Computed values

* intermetallic LiCo6Bi4 (P-6m2): DFT-PBE magnetic moment per atom 0.40 μ_B/atom
* hafnium molybdenum nitride HfMoN2 (P-3m1), -0.8% biaxial strain in the (10-10) plane: DFT-PBE unit-cell edge length c 5.761 Å, crystallographic density Dx 11.50 g/cm3, average nearest-neighbor distance ⟨dNN⟩ 2.221 Å, shortest Mo–X distance (X in the first shell) 2.209 Å, distance from molybdenum to the furthest atom in its first coordination sphere 2.211 Å, out-of-plane strain normal to (10-10) 0.573 %
* aluminum gallium oxide AlGaO3 (R3c), +0.5% uniaxial strain along [0001]: DFT (LDA) hole conductivity effective mass (directional harmonic mean) 1.441 m₀, strain energy per atom 0.205 meV atom⁻¹, uniaxial tensile stress (negative in compression) 1.779 GPa
* ordered RuGe0.5Si0.5 (P4/mmm), +1% biaxial strain in the (110) plane: DFT-PBE electronic density of states near the Fermi level (within about 0.2 eV) 0.175 states/eV per atom, strain energy per atom 2.658 meV atom⁻¹, avg. in-plane stress (+ = tension) 3.017 GPa